Simulation summary

Calculations on an O atom (bonded to 2 Ga and 1 Zn; to 2 Ga and 2 Zn without the defect; 2.37 Å from the defect) at an O vacancy (charge +2; the missing O was bonded to 2 Ga and 1 Zn; nearest metals Ga at 2.1 Å, Ga at 2.7 Å, Zn at 2.7 Å, Ga at 3.4 Å and Zn at 3.9 Å) in amorphous InGaZnO4 quenched at 270 K/ps with LAK on r2SCAN geometries (remark: such values missed their lab check; a learned potential made the glass; the sign means little, as η is near 1) yield a quadrupole coupling C_Q of ¹⁷O of 4.69 MHz.